Simulation summary

P at the Σ5 symmetric tilt GB in bcc Mo with boundary plane (310) and tilt axis [001] (interstitial, 6.37 solute atoms per nm²) was studied in DFT (r2SCAN) (remark: the solute changed the boundary's structure), where its nearest-neighbor P-Mo distance (shortest) equals 2.41 Å, its net atomic charge of the P solute from Bader analysis equals -1.16 e and its extra boundary-normal displacement of the grains compared with the clean boundary (positive = expansion) equals 0.51 Å.